DFT results

## amorphous SiO2 with 4.1 OH per nm², band of the O-H stretch of hydrogen-bonded OH bonded to Hf and Si (one mode per cell) at the reacting site after the step O-H* + HfCl4 → O-HfCl3* + HCl, 1.5 nm² cell
rev-vdW-DF2 results
remark: not checked against measurements; one small patch, and a learned potential made the glass; the product may have lower forms
out-of-plane IR intensity per cell: 99 km/mol

## H-saturated Si(100)-2×1 (two H per dimer, one on each Si), band of the antisymmetric deformation of CH3 bonded to N (the higher in wavenumber of 2 such; one mode per cell) at the reacting site after the step Si-H* + Hf(NEtMe)4 → Si-NEtMe* + HfH(NEtMe)3, 1.2 nm² surface cell
GGA-PBEsol results
remark: not checked against measurements; the product may have lower forms; rough, from few k-points
absolute IR intensity A per cell (E ∥ surface, both directions summed): 27 km/mol

## hydroxylated m-HfO2(-111) (2.3 terminal OH and 2.3 μ-OH per nm²), band of the bend of OH bonded to two Hf (the highest in wavenumber of 5 such; one mode per cell) at the reacting site after the step O-H* + HfCl4 → O-HfCl3* + HCl, 1.3 nm² surface cell
rev-vdW-DF2 results
remark: not checked against measurements; the product may have lower forms
out-of-plane IR intensity per cell: 0.7 km/mol

## amorphous Al2O3 with 7.2 OH/nm², band of the symmetric Si-C stretch of CH3 bonded to Si (mixed with the motion of the slab's own bonds; rock of CH3 bonded to Si; one mode per cell) at the reacting site after the step O-H* + SiMe3(NMe2) → O-SiMe3* + HNMe2, 1.1 nm² surface cell
rev-vdW-DF2 results
remark: not checked against measurements; one small patch, and a learned potential made the glass; the product may have lower forms
out-of-plane IR intensity per cell: 4.9 km/mol

## clean Si0.25Ge0.75(001)-2×1, band of the Si-Ge stretch of GeH3 bonded to Si (mixed with the motion of the slab's own bonds; one mode per cell) at the reacting site after the step GeH4(g) → GeH3* + H* (at the two atoms of one dimer (bare Si and bare Si)), 2.5 nm² surface cell
r²SCAN+rVV10 results
remark: not checked against measurements; this method's intensities are noisy on Si and Ge, and weak ones by twofold or more; the product may have lower forms
out-of-plane IR intensity per cell: 0.2 km/mol

## amorphous InGaZnO4 with 6.9 OH/nm², band of the O-H stretch of weakly hydrogen-bonded OH bonded to Ga (one mode per cell), 1.2 nm² surface cell
r²SCAN+rVV10 results
remark: not checked against measurements; one small patch, and a learned potential made the glass
out-of-plane IR intensity per cell: 1.0 km/mol

## β-Si3N4(0001) (NH2: 6.0 nm⁻², NH: 6.0 nm⁻²), band of the antisymmetric N-H stretch of weakly hydrogen-bonded NH2 bonded to Si (9 modes per cell), 1.5 nm² surface cell
rev-vdW-DF2 results
remark: not checked against measurements
out-of-plane IR intensity per cell: 33 km/mol

## H-saturated Ge(100)-2×1 (two H per dimer, one on each Ge), band of the umbrella of CH3 bonded to N (3 modes per cell) at the reacting site after the step Ge-H* + Hf(NEtMe)4 → Ge-Hf(NEtMe)3* + HNEtMe, 1.3 nm² surface cell
GGA-PBEsol results
remark: not checked against measurements; the product may have lower forms
out-of-plane IR intensity per cell: 4.7 km/mol

## clean Si0.75Ge0.25(001)-2×1, band of the rock of GeH3 bonded to Si (mixed with the motion of the slab's own bonds; 2 modes per cell) at the reacting site after the step GeH4(g) → GeH3* + H* (at the two atoms of one dimer (bare Si and bare Si)), 2.4 nm² cell
GGA-PBEsol results
remark: not checked against measurements; the product may have lower forms; rough, from few k-points
absolute IR intensity A per cell (E ∥ surface, both directions summed): 41 km/mol

## AlN(10-10), with one OH on each top Al and one H on each top N, band of the O-H stretch of weakly hydrogen-bonded OH bonded to Al (6 modes per cell), 0.9 nm² cell
GGA-PBEsol results
remark: not checked against measurements
out-of-plane IR intensity per cell: 76 km/mol

## bare copper (111) substrate, band of the skeletal bend at CH bonded to two C (mixed with the skeletal bend at CH bonded to two C and Cu; the 4th highest in wavenumber of 5 such; one mode per cell) at the reacting site after the step aniline → NHPh* + H* (aniline dissociates at a bond to H), 0.9 nm² surface cell
r²SCAN+rVV10 results
remark: not checked against measurements; the product may have lower forms
out-of-plane IR intensity per cell: 0.0 km/mol

## bare ruthenium (0001) substrate, band of the bend of CH bonded to two C and Ru (mixed with the bend of NH bonded to C and Ru; the 3rd highest in wavenumber of 7 such; one mode per cell) at the reacting site after the step aniline → NHPh* + H* (aniline dissociates at a bond to H), 1.0 nm² surface cell
rev-vdW-DF2 results
remark: not checked against measurements; the product may have lower forms
out-of-plane IR intensity per cell: 0.0 km/mol